Calculated properties

r2SCAN and r2SCAN+rVV10 run on Cs3Na2P3Sn [Cmce] finished: total (electronic + ionic) dielectric constant = 11
DFT-r2SCAN run on L21 Cu2InSc finished: λe-ph = 0.29, partial λ of the lowest three phonon branches relative to λ_tot = 43 %, superconducting Tc = 0.00 K, Tc^aniso = 0.00 K, phonon-enhanced Sommerfeld coefficient = 4.7 mJ/(K² mol of formula units), D(EF) including both spins = 0.39 per eV per atom